Simulation summary

At the DFT (r2SCAN) level, the (001) facet of Ba2CoAuN [P4/mmm, #123] (top layer half a plane of CoAu, then Ba2N) shows a surface energy of 0.89 J/m2.
At the DFT (r2SCAN) level, the (210) facet of luzonite-type InGa3P4 (top layer half a plane of Ga, then P) shows a surface energy of 1.14 J/m2.
According to DFT (r2SCAN), the (112) facet of U4Al7Si5 [I4/mmm, #139] (top layer U4Al7Si5, then U4Al7Si5) has a surface energy of 1.40 J/m2.
At the DFT (r2SCAN) level, the (110) facet of Mg6Ga2N [Fm-3m, #225] (top layer half a plane of Mg, then Mg2Ga2N) shows a surface energy of 0.99 J/m2.
At the DFT (r2SCAN) level, the (111) facet of full-Heusler Co2VSn (top layer half a plane of V, then Co) shows a surface energy of 2.26 J/m2.
According to DFT (r2SCAN), the (10-10) facet of Ba3Nb6Si4O26 [P-62m, #189] (top layer 2 O, then Ba) has a surface energy of 1.06 J/m2.
According to DFT (r2SCAN), the (100) facet of cubic perovskite CsHgF3 (top layer half a plane of CsF, then HgF2) has a surface energy of 0.39 J/m2.
According to r²SCAN+rVV10, the (110) surface of FeC6H2O4N2·2H2O [P-1] (ending in O over 2 H) has a surface energy of 0.34 J/m2.
According to DFT (r2SCAN), the (10-11) facet of D019 Ti3In (top layer 2 Ti, then TiIn) has a surface energy of 2.05 J/m2.
At the DFT (r2SCAN) level, the (011) facet of MoPt2 [Immm, #71] (top layer Pt, then Mo) shows a surface energy of 2.82 J/m2.
According to DFT (r2SCAN), the (101) facet of VPd6In [P4/mmm, #123] (top layer half a plane of PdIn, then Pd) has a surface energy of 1.82 J/m2.
At the DFT (r2SCAN) level, the (001) surface of Ca2PdZn2 [Immm] (ending in Ca over PdZn2) shows a surface energy of 0.63 J/m2.
According to r²SCAN+rVV10, the (21-30) facet of greenockite (cadmium sulphide) (top layer CdS, then CdS) has a surface energy of 0.55 J/m2.
According to DFT (r2SCAN), the (001) facet of CaCu2Ge2 [I4/mmm, #139] (top layer half a plane of Ca, then Ge) has a surface energy of 1.30 J/m2.
At the DFT (r2SCAN) level, the (10-10) surface of C36 HfZn2 [P63/mmc] (ending in half a plane of Zn over Hf2Zn3) shows a surface energy of 1.80 J/m2.
At the r²SCAN+rVV10 level, the (10-10) surface of Sr3Te2S [P-3m1] (ending in Sr (out of SrTe) over Te (out of SrTe) and SrS) shows a surface energy of 0.89 J/m2.
According to DFT (r2SCAN), the (10-10) facet of α-hexacelsian (barium aluminosilicate) (top layer half a plane of BaO2, then AlSiO) has a surface energy of 1.50 J/m2.
According to r²SCAN+rVV10, the (100) facet of samarium ditelluride (SmTe2) [P4/nmm, #129] (top layer SmTe2, then SmTe2) has a surface energy of 0.68 J/m2.
At the DFT (r2SCAN) level, the (110) facet of Co4Ga [I4/m, #87] (top layer half a plane of Ga, then Co) shows a surface energy of 2.16 J/m2.
According to DFT (r2SCAN), the (100) surface of GdCu4In [F-43m] (ending in half a plane of Gd over 2 Cu) has a surface energy of 1.52 J/m2.
According to DFT (r2SCAN), the (010) facet of cesium fluorosulfate (CsSO3F) [P2_1/c, #14] (top layer half a plane of O, then S, Cs, OF, OF, Cs, S and 4 O) has a surface energy of 0.19 J/m2.
According to r²SCAN+rVV10, the (010) facet of AgGaTeS [Cc, #9] (top layer GaS, then Te) has a surface energy of 0.47 J/m2.
At the DFT (r2SCAN) level, the (11-20) surface of CdAl4As4Se [R3m] (ending in CdAl4As4Se over CdAl4As4Se) shows a surface energy of 0.71 J/m2.
At the DFT (r2SCAN) level, the (001) surface of Ba(N3)2 [P21/m] (ending in N over N, N and Ba) shows a surface energy of 0.18 J/m2.
According to DFT (r2SCAN), the (001) facet of WNi4P16 [C2/c, #15] (top layer P, then P and NiP) has a surface energy of 0.95 J/m2.
According to DFT (r2SCAN), the (10-10) surface of Y3PdPt2In3 [P-62m] (ending in half a plane of YPdIn over In) has a surface energy of 1.35 J/m2.
At the DFT (r2SCAN) level, the (112) facet of ZrCuGe2 [P4/nmm, #129] (top layer Ge, then Zr2Cu2Ge2) shows a surface energy of 1.54 J/m2.
According to DFT (r2SCAN), the (10-110) surface of Ba2CaB6O12 [R-3c] (ending in O over O and O) has a surface energy of 0.44 J/m2.
At the DFT (r2SCAN) level, the (010) facet of Fe10Si [C2/m, #12] (top layer Fe10Si, then Fe10Si) shows a surface energy of 2.45 J/m2.
According to DFT (r2SCAN), the (11-20) surface of Ba3ZnTiWO9 [P63mc] (ending in 2 O over O) has a surface energy of 0.93 J/m2.
At the DFT (r2SCAN) level, the (110) surface of Sc4S3 [Cmmm] (ending in half a plane of S over 2 Sc) shows a surface energy of 1.36 J/m2.
At the DFT (r2SCAN) level, the (10-11) surface of rhombohedral LaAlO3 [R-3c] (ending in half a plane of LaO over O) shows a surface energy of 1.79 J/m2.